First-principles data

LaPd₇ (Fm3̄m, no. 225), Zr on the La site (Zr_{La}), on 1 of 4 sublattice sites
functional: DFT (r2SCAN)
lattice parameter a: 8.052 angstrom
average distance from the dopant site to its 12 nearest neighbors: 2.769 angstrom
change in average atomic volume: -1.680 %

AlB₃N₂P₂ (Cm, no. 8), two-dimensional structure, thickness of 2 layers
functional: HSE12
calculated min. direct gap: 3.391 eV